Computed values

Crystal & Space group & System & Functional & Remark & Result \\
\hline
4H-silicon carbide & - & Ir at an interstitial site, 4H polytype, charge 0, spin 1/2, about C1 symmetry, nucleus: Ir with 3 C at 1.93 to 2.15 Å and 5 Si at 2.14 to 2.60 Å, part of the defect, 1.93 Å from the atom with the most spin & PBEsol on HSE06 geometries & - & spin-up minus spin-down electron count in the atom's Voronoi cell 0.216 electrons \\
rutile tin dioxide & - & substitutional In impurity at the Sn site adjacent to a substitutional In impurity at the Sn site, charge +1, spin 3/2, about C1 symmetry, nucleus: Sn with 6 O at 2.00 to 2.13 Å, 2.13 Å from the atom with the most spin & DD-PBE0 on HSE06 geometries & a lower, rearranged state exists; a state with opposed spins is lower; the ground state is unsure & spin-up minus spin-down electron count in the atom's Voronoi cell -0.007 electrons \\
HZO & No. 7 & substitutional Mn impurity at the Hf site, polar orthorhombic phase, Hf and Zr in alternate (001) planes, charge +1, spin 2, about C1 symmetry, nucleus: Mn with 6 O at 1.87 to 1.99 Å, part of the defect and with the most spin & r²SCAN on HSE06 geometries & a state with opposed spins is lower; the ground state is unsure & spin-up minus spin-down electron count in the atom's Voronoi cell 2.843 electrons \\
baddeleyite-type hafnium oxide & - & substitutional Sn impurity at the Hf site adjacent to Li at an interstitial site, charge 0, spin 1/2, about C1 symmetry, nucleus: Hf with 7 O at 2.03 to 2.27 Å, 3.94 Å from the atom with the most spin & DD-PBE0 on HSE06 geometries & this charge is never the stable one & spin-up minus spin-down electron count in the atom's Voronoi cell 0.012 electrons \\
hafnon (hafnium silicate) & - & substitutional N impurity at the O site adjacent to a substitutional P impurity at the Si site, charge +1, spin 1/2, about Cs symmetry, nucleus: Hf with 7 O at 2.11 to 2.42 Å and 1 N at 2.32 Å, 2.32 Å from the atom with the most spin & HSE06 & - & spin-up minus spin-down electron count in the atom's Voronoi cell -0.010 electrons; PAW-sphere p spin population of the atom -0.001 electrons; atomic d spin population ρ$_d$ (PAW sphere) -0.010 electrons \\
hexagonal gallium nitride & - & substitutional Be impurity at the Ga site adjacent to a substitutional Fe impurity at the Ga site, charge -1, spin 5/2, about C1 symmetry, nucleus: Fe with 4 N at 1.95 to 1.99 Å, part of the defect and with the most spin & PBEsol on HSE06 geometries & - & spin-up minus spin-down electron count in the atom's Voronoi cell 3.828 electrons \\
diamond-cubic Ge & Fd-3m & N on Ge's site next to a vacancy of Ge, at the measured lattice, charge -2, spin 1/2, about Cs symmetry, nucleus: Ge with 4 Ge at 2.45 to 2.47 Å, 4.32 Å from the atom with the most spin, mean of 2 alike & DD-PBE0 on HSE06 geometries & probably depends on the cell's size; sensitive to the k-mesh & spin-up minus spin-down electron count in the atom's Voronoi cell 0.016 electrons \\
β-gallium oxide & - & substitutional F impurity at the O site adjacent to a substitutional Li impurity at the Ga site, charge +1, spin 1, on the Ga site with 4 O at a mean 1.84 Å and the O site with 3 Ga at a mean 1.91 Å, about Cs symmetry, nucleus: Ga with 4 O at 1.82 to 1.89 Å, 1.89 Å from the atom with the most spin, mean of 2 alike & HSE06 & - & spin-up minus spin-down electron count in the atom's Voronoi cell -0.006 electrons; atomic s spin population ρ$_s$ (PAW sphere) -0.005 electrons; PAW-sphere p spin population of the atom -0.010 electrons; atomic d spin population ρ$_d$ (PAW sphere) 0.004 electrons \\
hexagonal lanthanum oxide & No. 164 & substitutional Ge impurity at the La site adjacent to a substitutional Si impurity at the La site, charge -1, spin 1/2, about C1 symmetry, nucleus: La with 7 O at 2.39 to 2.88 Å, 3.48 Å from the atom with the most spin & PBEsol on HSE06 geometries & this charge is never the stable one & spin-up minus spin-down electron count in the atom's Voronoi cell 0.085 electrons \\
low quartz (silica) & - & substitutional Al impurity at the Si site adjacent to a substitutional Hf impurity at the Si site, charge 0, spin 1/2, about C1 symmetry, nucleus: Si with 4 O at 1.60 to 1.62 Å, 3.48 Å from the atom with the most spin & r²SCAN on HSE06 geometries & HSE06, which gave the structure, may spread the hole too far & spin-up minus spin-down electron count in the atom's Voronoi cell -0.002 electrons \\
wurtzite aluminum nitride & - & substitutional Sc impurity at the Al site adjacent to a N self-interstitial, charge +2, spin 1/2, about Cs symmetry, nucleus: N with 4 Al at 1.84 to 1.91 Å, 3.02 Å from the atom with the most spin, mean of 2 alike & r²SCAN on HSE06 geometries & - & spin-up minus spin-down electron count in the atom's Voronoi cell 0.017 electrons \\
zircon-type ZrSiO$_4$ & - & substitutional F impurity at the O site adjacent to an O vacancy defect, charge 0, spin 1/2, about Cs symmetry, nucleus: Zr with 7 O at 2.08 to 2.29 Å and 1 F at 2.09 Å, 4.37 Å from the atom with the most spin & HSE06 & this charge is never the stable one & spin-up minus spin-down electron count in the atom's Voronoi cell 0.006 electrons; atomic s spin population ρ$_s$ (PAW sphere) 0.002 electrons; PAW-sphere p spin population of the atom 0.001 electrons; atomic d spin population ρ$_d$ (PAW sphere) 0.005 electrons \\
theta-alumina & - & substitutional F impurity at the O site adjacent to a substitutional N impurity at the O site, charge +1, spin 1/2, on the O site with 3 Al at a mean 1.83 Å and the O site with 3 Al at a mean 1.79 Å, about C1 symmetry, nucleus: Al with 4 O at 1.86 to 1.99 Å and 1 N at 1.88 Å, 1.88 Å from the atom with the most spin & DD-PBE0 on HSE06 geometries & - & spin-up minus spin-down electron count in the atom's Voronoi cell 0.000 electrons \\
zinc-blende gallium phosphide & No. 216 & P vacancy defect adjacent to H at an interstitial site, charge +1, spin 1/2, about Cs symmetry, nucleus: Ga with 4 P at 2.36 to 2.38 Å, 3.87 Å from the atom with the most spin, mean of 2 alike & DD-PBE0 on HSE06 geometries & this charge is never the stable one & spin-up minus spin-down electron count in the atom's Voronoi cell 0.014 electrons \\
zinc-blende SiGe & No. 216 & vanadium at an interstitial site, an ordered alloy, charge 0, spin 1/2, about C3v symmetry, nucleus: V with 4 Si at 2.42 to 2.53 Å and 6 Ge at 2.78 to 2.85 Å, part of the defect and with the most spin & DD-PBE0 on HSE06 geometries & the ground state is unsure & spin-up minus spin-down electron count in the atom's Voronoi cell 0.902 electrons \\
diamond cubic silicon & No. 227 & As substitutional adjacent to a S substitutional, charge 0, spin 1/2, about Cs symmetry, nucleus: Si with 1 S at 2.28 Å and 3 Si at 2.33 to 2.36 Å, 3.95 Å from the atom with the most spin & r²SCAN on HSE06 geometries & the cell is far too small for this state & spin-up minus spin-down electron count in the atom's Voronoi cell 0.080 electrons \\
beta-Si3N4 & P63/m & Bi on Si's site, charge -2, spin 1/2, about Cs symmetry, nucleus: Si with 4 N at 1.67 to 1.77 Å, 2.92 Å from the atom with the most spin, mean of 2 alike & PBEsol on HSE06 geometries & - & spin-up minus spin-down electron count in the atom's Voronoi cell 0.023 electrons \\
cubic yttrium oxide & - & substitutional Al impurity at the Y site, charge -1, spin 1/2, on the Y site with 6 O at a mean 2.28 Å, about C1 symmetry, nucleus: Y with 6 O at 2.22 to 2.47 Å, 3.77 Å from the atom with the most spin & HSE06 & - & spin-up minus spin-down electron count in the atom's Voronoi cell 0.185 electrons; atomic s spin population ρ$_s$ (PAW sphere) 0.011 electrons; PAW-sphere p spin population of the atom 0.033 electrons; atomic d spin population ρ$_d$ (PAW sphere) 0.079 electrons; N$_f$↑ − N$_f$↓ in the atom's PAW sphere 0.004 electrons \\
ZB indium phosphide & - & substitutional O impurity at the P site adjacent to a substitutional S impurity at the P site, charge +1, spin 1/2, about Cs symmetry, nucleus: P with 4 In at 2.55 to 2.58 Å, 2.58 Å from the atom with the most spin, mean of 2 alike & DD-PBE0 on HSE06 geometries & this charge is never the stable one & spin-up minus spin-down electron count in the atom's Voronoi cell 0.047 electrons \\
monoclinic zirconia & - & substitutional Ti impurity at the Zr site adjacent to an O vacancy defect, charge 0, spin 1, on the O site with 3 Zr at a mean 2.09 Å, about C1 symmetry, nucleus: Ti with 6 O at 2.04 to 2.28 Å, part of the defect and with the most spin & PBEsol on HSE06 geometries & - & spin-up minus spin-down electron count in the atom's Voronoi cell 1.152 electrons \\
C & Fd-3m & Hf on C's site, charge +1, spin 1/2, about Cs symmetry, nucleus: C with 4 C at 1.49 to 1.58 Å and 1 Hf at 2.54 Å, 1.49 Å from the atom with the most spin, mean of 2 alike & r²SCAN on HSE06 geometries & - & spin-up minus spin-down electron count in the atom's Voronoi cell 0.015 electrons \\
zinc-blende gallium arsenide & - & substitutional Sn impurity at the Ga site adjacent to a Ga vacancy defect, charge 0, spin 1, about Cs symmetry, nucleus: Sn with 4 As at 2.58 to 2.61 Å, part of the defect, 5.93 Å from the atom with the most spin & HSE06 & probably depends on the cell's size & spin-up minus spin-down electron count in the atom's Voronoi cell 0.008 electrons; atomic s spin population ρ$_s$ (PAW sphere) 0.001 electrons; PAW-sphere p spin population of the atom 0.006 electrons \\